r2SCAN+rVV10 predicts that a neutral molybdenum-site vacancy (3-fold site) in HfMoN2 [P3, #143] (36 atoms per supercell, pure elements as reference) (remark: doubtful: it includes the strain energy of another functional's geometry) has a formation enthalpy of 4.10 eV. optB88-vdW predicts that a neutral selenium-site vacancy in SSeW [P-6m2, #187] (24 atoms per supercell, pure elements as reference) (remark: doubtful: it includes the strain energy of another functional's geometry) has a formation enthalpy of 2.34 eV. MACE-MPA-0 (machine-learned potential) predicts that a neutral Se interstitial in MoSSe [P-6m2] (36-atom cell, from the pure elements) (remark: doubtful: it includes the strain energy of another functional's geometry) has a formation enthalpy of 3.23 eV. PET-MAD-S 1.6 (machine-learned potential) predicts that a neutral H interstitial in KYPt2P2 [Pmm2] (24-atom cell, from the pure elements) has a formation enthalpy of 0.40 eV. PBE+D3(BJ) predicts that a neutral gallium-site vacancy (site 2 of 2) in 3R-GaSe (28-atom supercell at -1.5% equibiaxial strain parallel to (0001), Se-rich growth conditions) has a formation enthalpy of 1.24 eV. PET-OMat-S (machine-learned potential) predicts that a neutral P vacancy (next to 3 Al and 1 Ga) in InGaAlP3 [P3m1] (36-atom cell, from the pure elements) has a formation enthalpy of 3.77 eV. PBE+D3(BJ) gives a neutral N vacancy (site 1 of 2) in β-Si3N4 [P63/m] (28-atom cell, N-rich) (remark: doubtful: it includes the strain energy of another functional's geometry) a formation enthalpy of 5.87 eV. DFT-PBEsol gives a neutral aluminum antisite on the gallium site in ordered Ga0.25Al0.75As [Amm2, #38] (64 atoms per supercell, pure elements as reference) a formation enthalpy of -0.26 eV. DFT (LDA) gives a neutral arsenic-site vacancy (site 1 of 4) in As2Ga3Sb [P3m1, #156] (48 atoms per supercell, pure elements as reference) (remark: doubtful: it includes the strain energy of another functional's geometry) a formation enthalpy of 2.92 eV. rev-vdW-DF2 gives a neutral tungsten-site vacancy in SeTeW [P63mc, #186] (24 atoms per supercell, pure elements as reference) a formation enthalpy of 2.99 eV. DFT-PBE predicts that a neutral nitrogen-site vacancy (site 1 of 3) in N3NbTiZr [Imm2, #44] (30 atoms per supercell, pure elements as reference) has a formation enthalpy of 2.39 eV. PET-OMat-S (machine-learned potential) gives a neutral H interstitial in graphite (C) [P63/mmc] (36-atom cell, from the pure elements) (remark: doubtful: it includes the strain energy of another functional's geometry) a formation enthalpy of 1.20 eV. DFT-PBEsol gives a neutral Ge vacancy in W3Ge2Si4 [I4/mmm] (36-atom cell, from the pure elements) (remark: doubtful: it includes the strain energy of another functional's geometry) a formation enthalpy of 2.18 eV. DFT-PBEsol gives a neutral selenium-site vacancy in a sheet of PtSe2 (Se-rich case, periodic cell with 36 atoms) a formation enthalpy of 2.07 eV. SevenNet-0 (machine-learned potential) gives a neutral Mo vacancy in MoZn7 [Fm-3m] (32-atom cell, Mo-rich) a formation enthalpy of 1.31 eV. DFT-PBEsol predicts that a neutral oxygen-site vacancy (site 1 of 5) in ordered Mg0.2Zn0.8O [Cm, #8] (30 atoms per supercell, pure elements as reference) has a formation enthalpy of 3.75 eV.